First-principles data

1. Be6Ge2SiO12 (#2): r²SCAN direction-averaged CLTE at room temperature (full QHA with r2SCAN) 3.1 ppm/K, r²SCAN fraction of the positive part of CTE(300 K) compensated by modes with γ_i < 0 6 %, r2SCAN lattice thermal conductivity to linear CTE ratio κ_L/α at room temperature 10.90 MW/m
2. PbSi2O6 (P-31m), bands: hse06, direction: fastest, kelvin: 300, field: 100, length: 50, height: 1.2: ensemble Monte Carlo (on r2SCAN's valleys corrected by HSE06, with an input set by hand) (remark: with an input chosen by hand) peak electron drift velocity 2.58 10⁷ cm/s, field E at which electron v_d reaches 90% of v_max 290 kV/cm, percentage fall in electron velocity from its maximum on doubling the field 19 %, drift velocity of electrons in an electric field of 100 kV/cm 1.55 10⁷ cm/s, average electron energy at 100 kV/cm 0.070 eV, mean electron velocity over the first 50 nm of travel (E = 100 kV/cm) 1.45 10⁷ cm/s
3. Po5Te4I (I4/mmm): r2SCAN+rVV10 density ρ 7.95 g cm⁻³, decomposition energy ΔE_d (compound minus competing phases) 105 meV per atom, cohesive energy 2.31 eV per atom, D(E_F) 0.43 per eV per atom
4. AlGe2Si2As (#156), temperature: 300: r²SCAN κ_L along the highest-κ direction at room temperature (r2SCAN, BTE) 89.41 W/(m K), direction-averaged phonon thermal conductivity of the isotopically pure crystal at room temperature from the Boltzmann transport equation with r2SCAN 99.16 W/(m K), four-phonon contribution to the total scattering rate of heat-carrying phonons at room temperature (BTE, r2SCAN) 12.7 %, phonon mean-free-path at a normalised accumulated thermal conductivity of 0.5 at room temperature (Peierls–Boltzmann equation, r²SCAN) 603.9 nm, κ_lat along the a axis at room temperature from the phonon Boltzmann equation in r2SCAN 89.41 W/(m K), component of the lattice thermal conductivity tensor along b at room temperature (DFT-r2SCAN, BTE) 89.41 W/(m K)
5. Tl2MgSnTe4 (#121): HSE computed band-gap energy 0.95 eV
6. KNaSb2Se4 (#13): at 0 K, the Pockels tensor largest clamped electro-optic coefficient 0.00 pm/V, n³r^S/ε in the optimum orientation (ε ∥ applied field) 0.00 pm/V, maximum clamped electro-optic figure of merit n³r 0.00 pm/V
7. MnTcO3 (#62): r2SCAN+U site magnetic moment (max.) 4.17 Bohr magnetons, magnetic polarization J 0.00 T, magnetic energy difference ΔE = E_other − E_FM (lowest-energy other order) -152 meV per magnetic atom
8. Al2Ti3Si2O13 (#149): r²SCAN density ρ 3.53 g cm⁻³, decomposition energy ΔE_d (compound minus competing phases) 72 meV per atom, cohesive energy 6.54 eV per atom
9. PbAl6P6Se2S24 (P1), (001) surface: r2SCAN+rVV10 specific surface energy 0.14 J/m²
10. Sr3Nb4O8Te (#11), temperature: 300: HSE component of the lattice thermal conductivity tensor along c at room temperature (DFT-HSE06, BTE) 1.84 W/(m K)
11. Ba4AgHgSnSb (#160): r2SCAN+rVV10 volume per atom 36.0 A^3/atom
12. K5MnZrNbO5F6 (#113), (1 1 0) surface plane: r2SCAN+rVV10 (remark: may be polar) specific surface energy 0.83 J/m²
13. Te2Se (#160): HSE06+D3 computed E_g (direct) 0.93 eV, computed E_gap with SO coupling 0.37 eV, density ρ 6.48 g cm⁻³, decomposition energy ΔE_d (compound minus competing phases) 93 meV per atom
14. Ru2AlGe (Fm-3m): Meep, on r2SCAN contrast of the reticle's dense line/space pattern 99.8 %, two-pitch best-focus delta of the mask 12.3 nm
15. VMo2 (P-3m1), (11-21) surface: r²SCAN E_vac − E_F 3.76 eV
16. arsenopyrite-type OsAsS: HSE computed band-gap energy 1.91 eV [experiment: optical gap 1.3 eV (298 K, approximate value, diffuse reflectance)]
17. MoCoP (#62): r2SCAN, from the Fermi surface mean plasma frequency 2.26 eV
18. InGa2Al2Sb5 (#5): HSEsol formation energy -0.23 eV per atom
19. Si(SO4)2 (#147): HSE average effective mass of holes parallel to the layers from HSE06 5.18 m0
20. CuMoO2 (R-3m): r2SCAN+U K_0 149 GPa
21. ordered Sn0.75Ge0.25S2 (#164): HSE06+D3 formation energy -0.45 eV per atom
22. Li2ZnI4 (lithium tetraiodozincate) (#227): DD-r2SCANH with spin-orbit coupling computed band-gap energy 3.73 eV
23. Ta2Nb6O (#139): r²SCAN volume per atom 16.9 A^3/atom
24. MgAl4Te7 (#5), (2 0 1) surface plane: r²SCAN specific surface energy 0.39 J/m²